| Crystal | Space group | System | Method | Remark | Result |
|---|---|---|---|---|---|
| fluorite O2Pu | - | neutral interstitial H, 24-site supercell | GGA-PBEsol | - | largest displacement magnitude among host-lattice atoms 0.165 Å |
| BrPoRh | C2/m, No. 12 | isolated sheet, 1L | HSE12 | - | electron affinity χ 3.64 eV |
| ε1-Cu3Ge | - | - | r²SCAN | - | V/N 12.4 Å³/atom |
| MoTa2 | P4/mmm, No. 123 | - | MACE-MPA-0 (machine-learned potential) | - | single-crystal elastic constant C44 44.74 GPa; Voigt-Reuss-Hill Poisson ratio ν_VRH 0.382; aggregate compressional wave velocity VP 4.766 km s⁻¹; polycrystalline transverse sound velocity 2.086 km s⁻¹; elastic Debye temperature θD 270.9 K |
| (010)-oriented double perovskite Ca2O6OsSc surface | - | t_film = 8.4 Å | HISS | not the ground state | electron affinity χ 3.61 eV |
| LaCoPO | P4/nmm | (100) surface, 3.9 Å film | vdW-DF-C09 | doubtful | electronic density of states near the Fermi level (within about 0.2 eV) 0.458 states/eV per atom |
| AsAuTe | Pca2_1, No. 29 | - | v2-sregTM | - | calculated Eg (direct) 0.507 eV |
| In2Ir | - | (110) surface slab, film thickness ~9 Å | HSE | doubtful | electronic density of states near the Fermi level (within about 0.2 eV) 0.385 states/eV per atom |
| In6LaY | P-6m2, No. 187 | neutral antisite Y on the In sublattice (site 2 of 2), 24-site supercell | LAK | - | electronic density of states near the Fermi level (within about 0.4 eV) 0.405 states/eV per atom |
| CuMg3Pd | Cmcm, No. 63 | - | GGA-PBEsol | - | enthalpy of formation -0.31 eV atom⁻¹ |
| AsCs2P2 | C2/m, No. 12 | - | r²SCAN | - | hole effective mass (harmonic mean over directions) 0.792 m_e |
| Na2LiPSe4 | I-4 | - | HSE | - | V/N 25.0 Å³/atom |
| PbMn2I6 | C2/m | sheet, 2 layers | r²SCAN+rVV10 | - | net magnetic moment μ 1.11 Bohr magnetons per atom |
| AsTi3 | I-4, No. 82 | substitutional vanadium impurity at the Ti site (next to 2 As and 10 Ti), 1 in every 24 substituted | GGA-PBEsol | - | ΔE_sub 0.45 eV |
| GePt9Ti2 | P4/mmm, No. 123 | substitutional Cu impurity at the Pt site (site 1 of 4), 1 in every 18 substituted | r²SCAN | - | electronic density of states near the Fermi level (within about 0.4 eV) 0.519 states/eV per atom |
| SnTa5 | - | (010) surface slab, thickness ≈ 14 Å, indexed as {110} in the underlying cubic cell | optB88-vdW | - | work function 4.61 eV |